Computed values

HSE06 run on Sr-Mg-In compound Sr2Mg5In3 (P-4m2, no. 115), neutral Va_Mg (site 4 of 4), 30-atom supercell, elemental reference states (remark: doubtful: it includes the strain energy of another functional's geometry) finished: formation energy = 0.55 eV
r2SCAN+D3(BJ)-ATM run on Zn2Ti3O8 (zinc titanium oxide) (C2/m, no. 12), Cd_Zn, 1 out of 4 finished: substitution energy = 0.72 eV